Computed values

At the DFT-PBEsol level, Ni6Sn4InBi (Amm2, no. 38) shows a formation energy of -0.23 eV per atom.
According to MACE-MPA-0 (machine-learned potential), Nb2CuZn3 (P6_3/mmc, no. 194) has an elastic constant C44 of 70.71 GPa, a Poisson's ratio (Hill average) of 0.308, a longitudinal speed of sound in a polycrystal of 5.213 km/s, a transverse speed of sound in a polycrystal of 2.747 km/s and an elastic Debye temperature of 371.6 K.